Computed values

When FrNa2TaSe4 [I-42m] is calculated with r2SCAN+rVV10, the formation enthalpy is -1.20 eV per atom. When CsBiCr2O8 [P-3] is calculated with DFT-r2SCAN, the formation enthalpy is -1.84 eV per atom. We ran DFT-r2SCAN on Ac3Cu2AmO8 [P4mm] and found that its formation enthalpy is -2.74 eV per atom. When NpRhIr2B2 [Cmmm] is calculated with DFT-r2SCAN, the formation enthalpy is -0.68 eV per atom.